Simulation summary

formula & symmetry & system & functional & remark & work function [eV] & experimental value \\
\hline
Te$_5$Zr & Cmcm & 2D slab, layer count 1 & DFT-LDA & - & 4.67 & - \\
TaW & - & slab cut parallel to the (100) plane, ~8 Å thick, outermost Ta replaced by Nb & DFT (PBE) & - & 3.90 & - \\
NbW & Cmmm & (010) surface, 15.9 Å film & PBEsol+SOC & - & 4.66 & - \\
PtS$_4$Ta & - & 2D slab & DFT (PBE) & - & 5.12 & - \\
(100) IrO$_4$W surface & Cmmm & 6.5 Å thick film & DFT (PBEsol) & - & 5.70 & - \\
Co & - & slab cut parallel to the (0001) plane, ~10 Å thick, outermost Co replaced by Cu & DFT (PBEsol) & - & 5.09 & - \\
AgOPTh & - & slab cut parallel to the (100) plane, approximately 8 Å thick, indexed in the ordered unit cell, with Sn on the outermost Th sites & DFT (PBEsol) & - & 4.85 & - \\
Co2NiSi6 & I4/mmm & (101) surface, 3.7 Å film & DFT (PBE) & - & 4.80 & - \\
(010) PdSi$_2$Ti surface & P2$_1$/m & 7.0 Å thick film & PW91 & - & 4.36 & - \\
Cl$_3$V & - & 2D slab & DFT (PBEsol) & - & 5.61 & - \\
SeTeW & P6$_3$mc & 2D slab, 4 ML & PBE+D3(BJ) & doubtful & 3.11 & - \\
(11-20) Al$_2$InN$_4$Sc surface & R-3m & 7.7 Å thick film & rev-vdW-DF2 & - & 4.57 & - \\
ZrC & R3m & (11-20) surface, 9.9 Å film & DFT (PBE) & - & 2.95 & ZrC (Fm-3m): work function = 3.9 eV \\
(001) GaS$_8$W$_4$ surface & F-43m & 14.7 Å thick film & DFT (PBEsol) & - & 4.64 & - \\
4H-Ag & P63/mmc & (0001) surface, 4.7 Å film & DFT (PBE) & - & 4.54 & Ag (phase not stated): work function = 4.43 eV (approximate, surface-state dependent, photoelectric effect) \\
ordered Zr$_{0.5}$Ti$_{0.5}$Te$_2$ & P2/m & 2D slab, 3 ML & PBE+D3(BJ) & - & 4.88 & - \\
(100) HfO$_4$W surface & I-4m2 & 8.1 Å thick film & vdW-DF-cx & - & 3.41 & - \\
(001) CdO surface & Fm-3m & 9.4 Å thick film & DFT (PBEsol) & - & 5.01 & - \\
(11-20) WC-type NTa surface & - & 5.9 Å thick film & DFT (PBEsol) & - & 4.44 & NTa (phase not stated): work function = 4.3 eV (film, approximate, gate metal) \\
(11-20) C$_2$ScTa surface & R-3m & 6.3 Å thick film & DFT-LDA & - & 3.80 & - \\
(11-20) rhombohedral Bi surface & - & 9.2 Å thick film & DFT (PBE) & - & 4.01 & Bi (R-3m): work function = 4.22 eV (photoelectric) \\
(100) Mo$_3$Nb$_2$ surface & C2/m & 6.5 Å thick film & DFT (PBE) & - & 4.02 & - \\
(110) alpha′-CoFe surface & - & 8.0 Å thick film & DFT (PBE) & - & 4.66 & - \\
Ti2C & R-3m & (11-20) surface, 6.2 Å film & DFT (PBE) & - & 3.14 & - \\